Calculations on Pd<sub>2</sub>AuSi<sub>4</sub> (space group No. 166) with PET-OMAD-S (machine-learned potential) yield a polycrystalline shear modulus in the Voigt-Reuss-Hill approximation of 28.60 GPa, a Hill-averaged Young's modulus of 80.36 GPa, an elastic constant C<sub>11</sub> of 168.9 GPa, an elastic constant C<sub>12</sub> of 128.2 GPa, an elastic constant C<sub>13</sub> of 108.4 GPa and an elastic constant C<sub>33</sub> of 248.8 GPa.
Calculations on a neutral Hf vacancy (site 2 of 4) in Hf4TaC3N2 (space group Cm) (30-atom cell) with r²SCAN yield a near-Fermi-level density of states (DOS, window half-width ≈ 0.4 eV) of 0.183 states/eV per atom.
Calculations on the (11-20) surface of ScS (space group P63/mmc) (3.6 Å film) with DFT-LDA yield a near-Fermi-level density of states (DOS, window half-width ≈ 0.4 eV) of 0.656 states/eV per atom.
Calculations on the (100) facet of ScMnRuSi<sub>2</sub> (space group No. 119) (7.7 Å thin film) with HSEsol yield a near-Fermi-level density of states (DOS, window half-width ≈ 0.2 eV) of 0.353 states/eV per atom, a near-E<sub>F</sub> spin polarization of 24.85 % and a highest spin magnetic moment among all atomic sites of 3.990 μ_B.
With DSH, we obtain for YGe<sub>2</sub>TaO<sub>8</sub> (space group No. 82) a calculated maximum gap around the Fermi energy of 6.034 eV and a calculated electronic gap between occupied and empty levels of 6.034 eV.
With DFT-LDA, we obtain for the (11-20) surface of BaNi3 (space group R-3m) (6.1 Å film) a net magnetic moment μ of 0.3 μB per atom.
With r²SCAN, we obtain for the (001) facet of RuRh<sub>5</sub>Al<sub>6</sub> (space group No. 71) (18.9 Å thin film) a near-Fermi-level density of states (DOS, window half-width ≈ 0.2 eV) of 0.258 states/eV per atom.
With r2SCAN-L, we obtain for Rb4I3BrF4 (space group Amm2) an effective mass of electrons of 0.97 mₑ.
As measured, ZrNi2Sn (Heusler, Fm-3m) has a band gap of 0 eV (a metal, no gap). Calculations on ZrNi<sub>2</sub>Sn (space group No. 194) with HISS yield a calculated band gap of 0.0 eV.
Calculations on indium incorporated on the palladium sublattice in LaPd<sub>2</sub>Al<sub>3</sub> (space group No. 191) (1/12 substitution) with HSE yield a near-Fermi-level density of states (DOS, window half-width ≈ 0.4 eV) of 0.337 states/eV per atom.
With r2SCAN+D3(BJ), we obtain for a free-standing 2D crystal of Bi<sub>2</sub>Sb<sub>4</sub>S<sub>4</sub>Te<sub>5</sub> (space group No. 8) (thickness 1 layer) a heat of formation of -0.2 eV/atom.
With GGA-PBEsol, we obtain for a neutral N vacancy in Y4CNO2 (space group I4/mmm) (32-atom cell, from the pure elements) a ΔE<sub>f</sub> of 3.9 eV.